Compound, Case, Theory, Remark, Result
the aqueous cleavage of the Si-C bond of SiF3-CH2SiH3 (a cluster model of SiC or SiCO) by water, "3 further explicit waters, in pure water, associative path", ωB97M-V/SMD//B3LYP-D4, this method missed its lab check, electronic energy of the entrance-channel complex relative to the separated-reactant asymptote -20.7 kJ/mol; ΔE_elec of TS1 (Si-O formation) vs. separated reactants -19.2 kJ/mol; electronic energy of the first intermediate (adduct) relative to the separated reactants -23.6 kJ/mol; electronic energy of TS2 (H transfer) relative to the separated reactants -16.1 kJ/mol; electronic energy of the addition intermediate Int2 relative to the separated-reactant asymptote -28.2 kJ/mol; third-transition-state electronic energy ΔE measured from the isolated reactants (Si–C bond scission accompanied by H transfer) 103.9 kJ/mol
aqueous cleavage of the Ge-Ge bond of Ge(OGeH3)3-GeH3 (a cluster model of germanium under its native oxide) by water, "neat H₂O, associative path, 3 added explicit H₂O", ωB97M-V/SMD//B3LYP-D4, this method missed its lab check, "electronic energy of the entrance-channel complex relative to the separated-reactant asymptote -44.1 kJ/mol; relative electronic energy of TS1 (Ge–O formation and 2 H transfers, separated reactants taken as zero) 36.3 kJ/mol; electronic energy of the first intermediate (adduct) relative to the separated reactants 31.6 kJ/mol; E_el(TS2, Ge–Ge breaking) − E_el(separated reactants) 99.6 kJ/mol; electronic energy of IM2 (bond cleaved, new group attached to the centre) with respect to the isolated reactants 89.3 kJ/mol; ΔE(TS3) vs. separated reactants (2 H transfers) 111.4 kJ/mol"
H3PO4-mediated Si–N bond hydrolysis in Si(NH2)3–NHBH2 (SiBN cluster model) in water, "3 further explicit waters, etchant at 1 mol/L", ωB97M-V/SMD//B3LYP-D4, this method missed its lab check, electronic energy of the entrance-channel complex relative to the separated-reactant asymptote -73.7 kJ/mol; electronic energy of the exit-channel complex relative to the separated-reactant asymptote -179.9 kJ/mol
"aqueous cleavage of the In-O bond of In(OH)2(H2O)-OZn(OH)(H2O)2 (a cluster model of an oxide of In, Ga, Zn or Sn, such as IGZO or ITO) by H2O2 (keeping its O-O bond)", "3 additional explicit water molecules, 1 M etchant, pathway in which the metal first binds the incoming group", ωB97M-V/SMD//B3LYP-D4, "this method missed its lab check; includes the metal's uptake of water; the metal may hold too few waters; forms with a further bridge, which can be much lower, were left out", "electronic energy of the entrance-channel complex relative to the separated-reactant asymptote -74.3 kJ/mol; ΔE_elec of TS1 (In-O formation) vs. separated reactants -68.3 kJ/mol; electronic energy of the first intermediate (bond intact, new non-water ligand on the metal) relative to the separated reactants -74.1 kJ/mol; electronic energy of TS2 (H transfer) relative to the separated reactants -66.3 kJ/mol; electronic energy of the second intermediate (bond intact, new non-water ligand on the metal) relative to separated reactants -78.6 kJ/mol; electronic energy of TS3 (H transfer) relative to the separated reactants -34.5 kJ/mol"
attack of H2SO4(aq) that breaks the Si–N bond of Si(NH2)3-NHSiH3 (a cluster representing silicon nitride), "extra explicit H2O: 3, etchant: 1 mol/L, preassociated, mechanism: associative", ωB97M-V/SMD//B3LYP-D4, this method missed its lab check, electronic energy of the entrance-channel complex relative to the separated-reactant asymptote -106.8 kJ/mol; ΔE_elec of TS1 (Si-O formation) vs. separated reactants -101.2 kJ/mol; electronic energy of the first intermediate (adduct) relative to the separated reactants -132.1 kJ/mol; electronic energy of TS2 (H transfer) relative to the separated reactants -127.7 kJ/mol; electronic energy of the addition intermediate Int2 relative to the separated-reactant asymptote -175.6 kJ/mol; electronic energy of TS3 (H transfer) relative to the separated reactants -174.5 kJ/mol
reaction of the F⁻ anion with GeF3–SnH3 (model compound for GeSn) that cleaves the Ge–Sn linkage in water, "3 added explicit waters, c(etchant) = 1 mol/L, along the associative path", ωB97M-V/SMD//B3LYP-D4, this method missed its lab check, "electronic energy of the entrance-channel complex relative to the separated-reactant asymptote -26.3 kJ/mol; electronic energy of the first intermediate (adduct) relative to the separated reactants -74.8 kJ/mol; E_el(TS2, Ge–O forming) − E_el(separated reactants) -58.6 kJ/mol; electronic energy of the addition intermediate Int2 relative to the separated-reactant asymptote -65.4 kJ/mol; electronic energy ΔE of the third TS (rupture of the Ge–Sn bond) measured from the isolated reactants 38.7 kJ/mol; electronic energy of the third intermediate relative to the separated reactants (with the bond broken and a new group on the center) 37.4 kJ/mol"
wet-etch step in which H2SO4 in water breaks the Zr-O bond of the ZrO2 cluster model Zr(OH)3-OZr(OH)3, "reactants plus 3 explicit H2O, preformed etchant complex conc. 1 M, incoming group attaches to the metal first", ωB97M-V/SMD//B3LYP-D4, "this method missed its lab check; includes the metal's uptake of water; the metal may hold too few waters; forms with a further bridge, which can be much lower, were left out", "electronic energy of the entrance-channel complex relative to the separated-reactant asymptote -201.3 kJ/mol; ΔE_elec of TS1 (Zr-O formation) vs. separated reactants -186.8 kJ/mol; electronic energy of the first intermediate (bond intact, new non-water ligand on the metal) relative to the separated reactants -244.6 kJ/mol; electronic energy of TS2 (H transfer) relative to the separated reactants -198.1 kJ/mol; electronic energy of the second intermediate (bond intact, new non-water ligand on the metal) relative to separated reactants -211.9 kJ/mol; electronic energy ΔE of the third TS (rupture of the Zr–O bond) measured from the isolated reactants -188.3 kJ/mol"
aqueous cleavage of the Ti-N bond of Ti(NH2)3-NHTi(NH2)3 (a cluster model of a nitrogen-rich nitride of Ti) by F⁻, "3 additional explicit water molecules, 1 M etchant, pathway in which the metal first binds the incoming group", ωB97M-V/SMD//B3LYP-D4, "this method missed its lab check; includes the metal's uptake of water; the metal may hold too few waters; forms with a further bridge, which can be much lower, were left out", "electronic energy of the entrance-channel complex relative to the separated-reactant asymptote -391.3 kJ/mol; ΔE_elec of TS1 (Ti-F formation) vs. separated reactants -376.8 kJ/mol; electronic energy ΔE of the intact-bond intermediate with a new non-aqua ligand on the metal, measured from the isolated reactants -417.4 kJ/mol; electronic energy of the exit-channel complex relative to the separated-reactant asymptote -403.9 kJ/mol"
"Si–O scission (cluster: Si(CH3)3-OSiH3, model for: low-k OSG, etchant: HCl, solvent: water)", "extra explicit H2O: 3, etchant: 1 mol/L, preassociated, pathway: direct, no adduct", ωB97M-V/SMD//B3LYP-D4, this method missed its lab check, "electronic energy of the entrance-channel complex relative to the separated-reactant asymptote -30.1 kJ/mol; electronic energy of the transition state relative to the separated reactants (Si-Cl forms, Si-O breaks and 2 H transfers) 35.0 kJ/mol; electronic energy of the exit-channel complex relative to the separated-reactant asymptote -1.7 kJ/mol"
the aqueous cleavage of the Ge-O bond of GeCl(OH)2-OGeH3 (a cluster model of GeO2) by HF, "3 further explicit waters, etchant at 1 mol/L, associative path", ωB97M-V/SMD//B3LYP-D4, this method missed its lab check, "electronic energy of the entrance-channel complex relative to the separated-reactant asymptote -35.9 kJ/mol; relative electronic energy of TS1 (Ge–F formation and 2 H transfers, separated reactants taken as zero) -25.9 kJ/mol; electronic energy of the first intermediate (adduct) relative to the separated reactants -58.7 kJ/mol; electronic energy of TS2 (H transfer) relative to the separated reactants -47.1 kJ/mol; electronic energy of the addition intermediate Int2 relative to the separated-reactant asymptote -55.3 kJ/mol; electronic energy ΔE of the third TS (rupture of the Ge–O bond) measured from the isolated reactants -33.8 kJ/mol"
aqueous cleavage of the B-O bond of [B(OH)2(OOH)-OH]⁻ by H2O2 (keeping its O-O bond), "dissociative mechanism, 3 additional explicit waters, etchant concentration 1 mol/L", ωB97M-V/SMD//B3LYP-D4, this method missed its lab check, "electronic energy of the entrance-channel complex relative to the separated-reactant asymptote -59.2 kJ/mol; electronic energy of the first transition state relative to the separated reactants (B-O breaks and H transfer) 0.1 kJ/mol; electronic energy of the intermediate relative to the separated reactants (with the bond broken and nothing in its place) -18.6 kJ/mol; E_el(TS2, B–O forming) − E_el(separated reactants) -0.6 kJ/mol; electronic energy of the exit-channel complex relative to the separated-reactant asymptote -57.7 kJ/mol"
"breaking of the Si-O bond in a cluster model of SiO2, Si(OH)3-OSi(OH)3, by H3PO4 with H3O⁺ participation in the aqueous phase", "extra explicit H2O: 3, etchant: 1 mol/L, preassociated, mechanism: associative", ωB97M-V/SMD//B3LYP-D4, this method missed its lab check, electronic energy of the entrance-channel complex relative to the separated-reactant asymptote -58.5 kJ/mol; electronic energy of the first transition state (Si–O bond formation with hydrogen transfer) with respect to the isolated reactants -17.7 kJ/mol; electronic energy of the adduct intermediate relative to the separated reactants -50.7 kJ/mol; E_elec of transition state TS2 (Si–O cleavage with 2-fold H transfer) relative to the sum of the isolated reactant energies -2.1 kJ/mol; electronic energy of the exit-channel complex relative to the separated-reactant asymptote -44.8 kJ/mol